PBEsol (partly with r2SCAN force constants) + T-matrix and Boltzmann transport run on beta-CSi, Zn replacing C (Zn(C)), charge state +1, 3 unpaired electrons, free-carrier scattering neglected, defect concentration 1 × 10²⁰ cm⁻³, T = 300 K, RTA (remark: the same calculation in r2SCAN missed its lab check on dopants that give free carriers; the defect's scattering is probably a little low; leaves out scattering by the defect's spin or reorientation; may not be converged in the phonon mesh; from a small supercell, whose images affect the defect strongly) finished: vibrational frequency below which modes carry 50% of the phonon heat flux = 2.3 THz, phonon mean-free-path threshold below which 50% of heat conduction occurs = 1100 nm
HSE06 (partly with r2SCAN force constants) + T-matrix and Boltzmann transport run on C (space group Fd-3m), In on C's site, charge -1, no free-carrier scattering, 1e20 defects/cm³, 300 K, relaxation-time approximation (remark: the same calculation in r2SCAN missed its lab check on dopants that give free carriers; from a small supercell, whose images affect the defect strongly) finished: vibrational frequency below which modes carry 50% of the phonon heat flux = 12 THz, phonon mean-free-path threshold below which 50% of heat conduction occurs = 140 nm